Computed values

HfZr2SnSe8 [C2/m], sheet, 1 layer
functional: PBE+D3(BJ)
EA: 5.52 eV

(100) Al₃PAs₂ surface [I4̄m2], 5.9 Å film
functional: PBE+D3
EA: 5.11 eV

(101̄0) Sc₂GaN₃ surface [P3̄m1], 10.9 Å film
functional: HSE06
EA: 2.94 eV

(112̄0) TlAlPAs surface [P3m1], 8.2 Å film
functional: PBE0@PBE
EA: 3.61 eV

ordered In₀.₅Ga₀.₅S [R3m], isolated sheet, 3 layers
functional: PBE+D3(BJ)
remark: doubtful
EA: 5.09 eV

(100) body-centered tetragonal ZnO surface, 8.3 Å film
functional: r2SCAN+D3(BJ)
EA: 4.15 eV
measured: ZnO (P63mc): electron affinity 4.2 eV

(100) ordered ZnSe₀.₈Te₀.₂ surface [I4̄m2], 6.1 Å film
functional: PBEsol
EA: 3.75 eV

CdHgSeTe [R3m], (11-20) surface, 6.7 Å film
functional: PBE+D3
EA: 3.99 eV

(110) Ba₂PtH₆ surface [Cmce], 5.4 Å film
functional: PBEsol
EA: 1.71 eV

(110) SrCaPBr surface [P4/mmm], 6.1 Å film
functional: PBE
EA: 2.02 eV

(010) Al₆As₅P surface [Cm], 12.1 Å film
functional: PBE+D3(BJ)
EA: 4.16 eV

PdSeO₃, isolated sheet
functional: HSE06
EA: 3.80 eV

(010) ordered CdSe₀.₂₅Te₀.₇₅ surface [Cm], 4.6 Å film
functional: PBE
EA: 3.49 eV

(112̄0) ordered Cd₀.₂₅Zn₀.₇₅S₀.₅Se₀.₅ surface [P3m1], 4.0 Å film
functional: PBE
EA: 3.51 eV

W₂MoS₃Se₃, isolated sheet
functional: HSE03
remark: doubtful
EA: 3.50 eV

ordered InTe₀.₂₅Se₀.₂₅S₀.₅ [Pm], isolated sheet, 1 layer
functional: r2SCAN+D3(BJ)
remark: doubtful
EA: 4.07 eV